r²SCAN run on Au4Cd (I4/m) finished: shear modulus = 21 GPa, Young's modulus = 61 GPa
r²SCAN run on Sc3Ga5O12 (Pm) finished: shear modulus = 71 GPa, Young's modulus = 186 GPa